| Formula | Space group | System | Theory | Remark | Result |
|---|---|---|---|---|---|
| originally bare NbN(100) in which 5.2 N per nm² were replaced by 3 Cl apiece | - | reaction N(surface) + 3/2 Cl2(g) → 3 Cl(surface) + 1/2 N2(g), 0.78 nm² surface cell | rev-vdW-DF2//r2SCAN+rVV10 | not checked against measurements; a rebuilt layer, which a real surface needn't reach; the slab may be too thin | cumulative average reaction energy up to this coverage, starting from zero -3.84 eV |
| single Pb atom adsorbed on Ru(0001) | - | - | r2SCAN+rVV10 | the program warned about an electronic state | energy in the hcp hollow less that in the fcc hollow -0.023 eV |
| tetragonal ordered Ga₀.₅Al₀.₅Sb | P4̄m2 | vanadium-for-aluminum substitution, ordered compound, μi set to the pure elements | r2SCAN+rVV10 with HSE06 band edges | not checked against measurements | defect formation energy at mid-gap 1.28 eV; q minimizing the formation energy E_f(q) at EF = Eg/2 above the VBM 0.00 e |
| non-crystalline In-Ga oxide of metal composition In:Ga = 2:1 | - | O atom (bonded to 1 In and 2 Ga; 3.32 Å from the defect) at interstitial H (charge -1; as H on metal; nearest metals Ga at 1.6 Å, In at 2.5 Å, In at 2.8 Å, In at 3.0 Å and Ga at 3.2 Å) | HSE06 on r2SCAN geometries | such values missed their lab check; a learned potential made the glass; usually not the lowest form at this charge | oxygen-17 quadrupolar coupling C_Q 5.43 MHz |
| amorphous SiO2 with 1.4 free OH per nm² | - | etch step (*O)3Si(OH) + H2O(g) → (*O)2Si(OH)2 + *OH (H2O breaking the Si-O back bond), at the Si that starts bonded to O at 1.62, O at 1.63, O at 1.65 and O at 1.66 Å, whose 1.66 Å bond breaks, 1.45 nm² cell | r2SCAN+rVV10 | one patch of a glass that a learned potential made; one site of one small amorphous model; the surface is metastable, as it has a lower form | change in zero-point energy from the adsorbed reactant to the transition state 0.02 eV; ZPE correction to ETS (referenced to the separated reactants) 0.12 eV; change in zero-point energy upon adsorption, before reaction 0.09 eV; zero-point energy difference, product minus isolated reactants 0.13 eV |
| Co(CH₂CHCH₂)(CO)₃* → Co(CO)₃* + CH₂CHCH₂* step on a mixed Co/Si-terminated CoSi(100) slab carrying 2.6 co-adsorbed N(CH₃)₂ per nm² | - | surface cell area 1.56 nm² | rev-vdW-DF2 | this method missed its lab check on clean surfaces' barriers; an adsorbed state may be short-lived; the path may rise further; only an estimate, as no saddle converged; further bonds break past the saddle | transition-state energy relative to the adsorbed reactant 0.55 eV |
| hexagonal palladium silicide | P6̄2m | Cr_Si, lowest-energy inequivalent site, rich limits bounded by the elemental phases or spontaneous vacancy formation, competing compounds not considered | RPBE on r2SCAN geometries | not checked against measurements | solution energy of Cr under Pd-rich conditions, relative to bulk Cr 0.14 eV; solution energy of Cr under Si-rich conditions, relative to bulk Cr 2.13 eV |
| elementary step Ir(1,5-cyclooctadiene)(cyclopentadienyl)* → Ir(cyclo[CH₂CH₂CHCHCH₂CHCHCH])(cyclopentadienyl)* + H* over Ir(100) | - | cod: 1,5-cyclooctadiene | harmonic transition-state theory on RPBE//rev-vdW-DF2 | - | log10 kf(200 °C) in s⁻¹ 4.0; log10 kf(300 °C) in s⁻¹ 5.5; log10 kf(400 °C) in s⁻¹ 6.5; log10 of the reaction probability per incident gas molecule at 300 °C -11.7 |
| cubic cadmium telluride | F4̄3m | sheared along [100] on (001), cell otherwise free to relax | r2SCAN | - | bond distance r_Cd–Te (bond with the largest elongation, shear strain 27.4%) 2.922 Å; bond distance r_Cd–Te (bond with the largest elongation, shear strain 28%) 2.918 Å |
| a-Al₂O₃ surface, no adsorbates | - | ligand transfer O* + COCl2 → O-COCl* + Cl*, which hands Cl to a top Al atom (originally bonded to 3 O), 1.11 nm² surface cell | ωB97M-V//r2SCAN+rVV10 | not checked against measurements; a higher saddle may lie on the way; one patch of a glass that a learned potential made; the ligand ends on another atom; the saddle covers only a later part of the step | activation barrier relative to the adsorbed state 0.60 eV; ETS relative to the separated reactants -0.95 eV |
| β-Si₃N₄(101̄0) slab capped with 4.5 NH₂/nm² and 4.5 NH/nm² | - | etch step (*N)Si(OH)3 + H2O(g) + H2O(g) → *NH + H2O(g) + Si(OH)4(g) (H2O breaking the last Si-N back bond, with a second H2O as the proton's relay; once the site has reacted with 2 H2O; the site also has a dative bond to *NH2), 1.32 nm² surface cell | HSE06-D3(BJ)//r2SCAN+rVV10 with a ωB97M-V cluster correction | not checked against measurements | coadsorption energy E_coads of both reactant molecules (negative = bound) -1.30 eV; ΣE(isolated products) − ΣE(isolated reactants) -0.14 eV; ΔE_rxn from isolated reactants to adsorbed products (before desorption) -1.69 eV; energy to remove the two co-adsorbed product molecules to the gas phase 1.55 eV |
| Zr(CH₃) adsorbed on Al-terminated D023-ZrAl₃(110) | - | - | rev-vdW-DF2 | this method missed its lab check | formation energy with Zr(s), CH₄(g) and H₂(g) as reference states 0.47 eV |